Simulation summary

C4H14N2O16Se6Zn2 (space group P-1) was studied in r2SCAN+rVV10, where its calculated direct band gap equals 4.11 eV.
bismuth monosulfide (BiS) (space group Pnma) was studied in HSE06 hybrid DFT, where its calculated direct band gap equals 0.90 eV, its calculated band gap including spin-orbit coupling equals 0.22 eV and its calculated direct gap E_g,dir with spin-orbit coupling included equals 0.36 eV.
Within HSE06 hybrid DFT, C20H32Cl9In3P4 (space group P1) is found to have a calculated direct band gap of 4.37 eV and a calculated band gap including spin-orbit coupling of 4.26 eV.
lithium thallium copper sulfide (LiTl2CuS2) (space group Ibam) was studied in HSE06 hybrid DFT, where its calculated direct band gap equals 1.39 eV, its calculated band gap including spin-orbit coupling equals 0.85 eV and its calculated direct gap E_g,dir with spin-orbit coupling included equals 1.30 eV.
Na2FeReO6 (space group R-3) was studied in HSE06 hybrid DFT, where its calculated direct band gap equals 2.68 eV and its calculated band gap including spin-orbit coupling equals 2.58 eV.
Within HSE06 hybrid DFT, C14H15NO7 (space group P2_1) is found to have a calculated direct band gap of 3.67 eV and a calculated band gap including spin-orbit coupling of 3.67 eV.
Ca5Ge2P6 (space group Pbam) was studied in HSE06 hybrid DFT, where its calculated direct band gap equals 0.59 eV, its calculated band gap including spin-orbit coupling equals 0.46 eV and its calculated direct gap E_g,dir with spin-orbit coupling included equals 0.59 eV.
Cs2LiAmBr6 (space group Fm-3m) was studied in HSE06 hybrid DFT, where its calculated direct band gap equals 2.48 eV.
Within r2SCAN+U, SrCo3O(PO4)3 (space group P2_1/m) is found to have a calculated direct band gap of 1.00 eV.
titanium tantalum oxide (Ti2TaO6) (space group P4_2nm) was studied in HSE06 hybrid DFT, where its calculated direct band gap equals 1.54 eV and its calculated band gap including spin-orbit coupling equals 1.50 eV.
cesium thallium rhodium fluoride (Cs2TlRh3F12) (space group R-3m) was studied in r2SCAN meta-GGA, where its calculated direct band gap equals 1.30 eV and its calculated band gap including spin-orbit coupling equals 1.23 eV.
Within HSE06 hybrid DFT, C2H12GaN2O11P3 (space group Cc) is found to have a calculated direct band gap of 7.03 eV and a calculated band gap including spin-orbit coupling of 7.00 eV.